DFT results

At the r2SCAN+rVV10 level, a surface Zn atom (bonded to 3 O, and to F of the adsorbate; 1.4 Å below the adsorbate-free surface's top heavy atom; one of 2 alike) beside reacted NF3 (split into NO (with O from the slab, on O) and 3 × F (on Zn)) on hydroxylated wurtzite ZnO(0001) surface with 5.6 OH per nm² in bridge sites (at a coverage of 0.92/nm²) (remark: the slab has an unscreened polarization field; other products may be lower) shows a d_min(Zn–O) of 1.93 angstrom, a max. Zn-O bond distance of 1.95 angstrom and a Zn–F(ads) bond length of 2.04 angstrom.